{"formula": "ZrTiTe₃", "sg": "P2₁/m, #11", "xc": "HSE06 hybrid DFT", "remark": "doubtful: it includes the strain energy of another functional's geometry", "ΔHf [eV/atom]": -0.96}
{"formula": "CeTeCl", "sg": "P4/nmm", "xc": "HSE06 hybrid DFT", "remark": "doubtful: it includes the strain energy of another functional's geometry", "ΔHf [eV/atom]": -2.38}
{"formula": "Ag₂IrF₆", "sg": "P-31m, #162", "xc": "LAK", "remark": "doubtful: it includes the strain energy of another functional's geometry", "ΔHf [eV/atom]": -1.70}
{"formula": "Au₅Cu₆Zn", "sg": "Immm, #71", "xc": "AM05", "remark": "doubtful: it includes the strain energy of another functional's geometry", "ΔHf [eV/atom]": -0.05}
{"formula": "Rh₄Ni", "sg": "I4/mmm, #139", "xc": "PET-OMat-S (machine-learned potential)", "ΔHf [eV/atom]": 0.03}
{"formula": "Sc₃Cu", "sg": "Immm, #71", "xc": "rVV10", "remark": "doubtful: it includes the strain energy of another functional's geometry", "ΔHf [eV/atom]": -0.11}
{"formula": "TaNbNi", "sg": "Fmmm, #69", "xc": "GGA-PBEsol", "ΔHf [eV/atom]": -0.22}
{"formula": "Lu₄C₃", "sg": "I-43d, #220", "xc": "r2SCAN+SOC", "remark": "doubtful: it includes the strain energy of another functional's geometry", "ΔHf [eV/atom]": -0.56}
{"formula": "ordered Na₀.₅Li₀.₅VSe₀.₂₅S₁.₇₅", "sg": "Cm, #8", "xc": "r2SCAN+D3(BJ)", "remark": "doubtful: it includes the strain energy of another functional's geometry", "ΔHf [eV/atom]": -1.32}
{"formula": "potassium tetrachloroferrate(III)", "sg": "P2₁/c, #14", "xc": "MACE-MPA-0 (machine-learned potential)", "ΔHf [eV/atom]": -1.37}
{"formula": "HgGa₄P₄Se", "sg": "R3m, #160", "xc": "r2SCAN+SOC", "remark": "doubtful: it includes the strain energy of another functional's geometry", "ΔHf [eV/atom]": -0.45}
{"formula": "Mg₆SSe₅", "sg": "C2/m, #12", "xc": "r2SCAN meta-GGA", "ΔHf [eV/atom]": -1.49}
{"formula": "stannite-type copper zinc germanium selenide", "xc": "r2SCAN meta-GGA", "ΔHf [eV/atom]": -0.44}
{"formula": "MgGeN2", "sg": "I-42d", "xc": "HSE06 hybrid DFT", "remark": "doubtful", "ΔHf [eV/atom]": -0.60}
{"formula": "tantalum triselenide", "sg": "P2₁/m, #11", "case": "sheet, 1 layer", "xc": "rev-vdW-DF2", "ΔHf [eV/atom]": -0.61}
{"formula": "ZrV₄Ru₅", "sg": "P4/mmm, #123", "xc": "GGA-PBEsol", "ΔHf [eV/atom]": -0.29}
{"formula": "Mo₂RhNi", "sg": "Pmmm, #47", "xc": "r2SCAN meta-GGA", "ΔHf [eV/atom]": -0.07}
{"formula": "IrAg₂CuAl₄", "sg": "P3m1, #156", "xc": "PET-OMat-S (machine-learned potential)", "ΔHf [eV/atom]": -0.28}
{"formula": "BaPt3", "sg": "R-3m", "xc": "r2SCAN meta-GGA", "ΔHf [eV/atom]": -0.72}
{"formula": "AlIn₂Si₃C₃N₃", "sg": "P31m, #157", "xc": "GGA-PBEsol", "ΔHf [eV/atom]": -0.37}
{"formula": "HfZr3N2", "sg": "Amm2", "xc": "r2SCAN+SOC", "remark": "doubtful: it includes the strain energy of another functional's geometry", "ΔHf [eV/atom]": -1.38}
{"formula": "Rb₂P₂MnS₆", "sg": "P2₁/c, #14", "xc": "GGA-PBEsol", "ΔHf [eV/atom]": -0.73}
{"formula": "zinc tellurite", "sg": "Pnma, #62", "xc": "r2SCAN meta-GGA", "ΔHf [eV/atom]": -1.26, "expt.": "ZnTeO3 (Pbca): formation enthalpy = -717.4 kJ/mol (crystalline)"}
{"formula": "LaY₃PtCu₃", "sg": "Pmm2, #25", "xc": "r2SCAN meta-GGA", "ΔHf [eV/atom]": -0.51}